First-principles data

1T-niobium diselenide [P$\bar{3}$m1], uniaxial strain ∥ [1$\bar{1}$00]: -2.4% by optB88-vdW -> density of states within about 0.2 eV of the Fermi level 0.584 states/eV per atom, mean Fermi velocity 4.632 10⁵ m/s
RbSeO$_{2}$F [P2$_{1}$/m] by r2SCAN meta-GGA (remark: doubtful) -> electron effective mass 1.16 electron masses
NbVN$_{2}$ [Pmm2], uniaxial strain ∥ [010]: +1.5% by SevenNet-0 (machine-learned potential) -> volume 10 Å³ per atom
HfSi$_{4}$C$_{5}$ [R3m] by MACE-MPA-0 (machine-learned potential) -> lowest optical phonon at the zone centre (negative if imaginary) 53.57 cm⁻¹
TaNb$_{2}$WSe$_{8}$ [Imm2] by GFN1-xTB (tight binding) -> density of states within about 0.4 eV of the Fermi level 0.773 states/eV per atom
AgCo4Ni3 [P3m1] by DFT (PBEsol) (remark: without LO-TO splitting) -> highest zone-center phonon 299 cm⁻¹
Pb$_{4}$HgSe$_{5}$ [R$\bar{3}$m] by WC (remark: doubtful: it includes the strain energy of another functional's geometry) -> formation energy -0.5 eV per atom
TiAu$_{6}$Zn [P4/mmm] by SevenNet-l3i5 (machine-learned potential) -> formation energy -0.2 eV per atom
RuIrCo [P3m1], pressure: 8 GPa by LAK -> calculated band gap 0.0 eV
Cu$_{2}$SnTe$_{3}$ [Imm2], biaxial ε$_{∥}$ = +1.5%, (010) plane by r2SCAN+SOC -> volume 29 Å³ per atom
SnHg$_{3}$Se$_{4}$ [I$\bar{4}$2m], uniaxial strain ∥ [100]: +2% by MACE-MPA-0 (machine-learned potential) -> volume 33 Å³ per atom
CuIn$_{3}$As$_{2}$S$_{2}$ [P$\bar{4}$m2] by DFT (PBEsol) -> shear modulus (Hill average) 24.73 GPa, Young's modulus (Hill average) 65.80 GPa, elastic constant C11 110.3 GPa, elastic constant C12 34.41 GPa, elastic constant C13 53.75 GPa, elastic constant C33 79.61 GPa